First-principles data

r²SCAN on HSE06 geometries predicts that Sc on the Ge site in rutile GeO$_2$ (P4$_2$/mnm) (charge 0, spin 1/2, about Cs symmetry, nucleus: Ge with 6 O at 1.81 to 1.95 Å, 1.95 Å from the atom with the most spin) has a nuclear quadrupole coupling constant C$_Q$ of ⁷³Ge of 20.3 MHz and a spin density integrated over the atom's Voronoi cell of -0.007 electrons.

DD-PBE0 on HSE06 geometries gives a defect pair of Ge on the Al site and C on the Al site in α-Al$_2$O$_3$ (charge -1, spin 1/2, about C3 symmetry, nucleus: Ge with 3 O at 1.89 Å and 1 C at 1.91 Å, part of the defect and with the most spin) (remark: this charge is never the stable one) a nuclear quadrupole coupling constant C$_Q$ of ⁷³Ge of 132 MHz and a spin density integrated over the atom's Voronoi cell of 0.467 electrons.